DFT results

TiRh$_3$In$_2$ (P4/mmm) by DFT (LDA) → mean density of states in a window of roughly ±0.4 eV centred on E$_F$ 0.596 states/eV per atom
ZrS (P4/nmm), Hf substituting for Zr, 1 in 16 by r²SCAN+D3(BJ)-ATM → mean density of states in a window of roughly ±0.4 eV centred on E$_F$ 0.565 states/eV per atom
LuPtAs (P63/mmc), Al substituting for Pt, 1 in 12 by DFT-PBEsol → mean density of states in a window of roughly ±0.4 eV centred on E$_F$ 0.292 states/eV per atom
D019 WIr$_3$ by DFT (LDA) → mean density of states in a window of roughly ±0.4 eV centred on E$_F$ 0.566 states/eV per atom
SnGe$_7$ (Imm2), neutral Ge vacancy defect (VGe) (site 5 of 7), 32-atom cell by GFN1-xTB (tight binding) → mean density of states in a window of roughly ±0.4 eV centred on E$_F$ 0.282 states/eV per atom
CaMnRuSi$_2$ (I$\bar{4}$m2), Al-for-Si substitution (AlSi), 1 in 10 by r²SCAN+rVV10 → mean density of states in a window of roughly ±0.4 eV centred on E$_F$ 0.492 states/eV per atom, degree of spin polarisation around E$_F$ -16.36 %, net spin magnetization integrated over the cell 13.96 μB, largest atomic spin magnetic moment 3.252 μB
VCrPd$_{14}$ (P4/mmm), neutral vanadium-on-Pd antisite defect (site 3 of 5), 32-atom cell by DFT-PBEsol (remark: doubtful) → mean density of states in a window of roughly ±0.4 eV centred on E$_F$ 1.111 states/eV per atom, degree of spin polarisation around E$_F$ 4.86 %, net spin magnetization integrated over the cell 3.447 μB, largest atomic spin magnetic moment 2.692 μB
TaAl$_7$ (Fm$\bar{3}$m), neutral Al-on-Ta antisite defect (AlTa), 64-atom cell by DFT-PBEsol → mean density of states in a window of roughly ±0.4 eV centred on E$_F$ 0.558 states/eV per atom
Fe$_7$Ga (I4/mmm), neutral Fe vacancy defect (VFe) (site 3 of 3), 32-atom cell by r²SCAN+rVV10 → mean density of states in a window of roughly ±0.4 eV centred on E$_F$ 0.592 states/eV per atom, degree of spin polarisation around E$_F$ -44.67 %, net spin magnetization integrated over the cell 69.57 μB, largest atomic spin magnetic moment 2.840 μB
Ba$_2$AgCu (R3m) by DFT-PBEsol → mean density of states in a window of roughly ±0.4 eV centred on E$_F$ 0.761 states/eV per atom
Zr$_5$Ru (C2/m), Hf-for-Zr substitution (HfZr) (13-fold site), 1 in 30 by r²SCAN+SOC → mean density of states in a window of roughly ±0.4 eV centred on E$_F$ 1.082 states/eV per atom
Pt$_2$Pd$_8$Sn (P$\bar{1}$), neutral Pd vacancy defect (VPd) (site 1 of 4), 33-atom cell by r²SCAN+SOC → mean density of states in a window of roughly ±0.4 eV centred on E$_F$ 1.033 states/eV per atom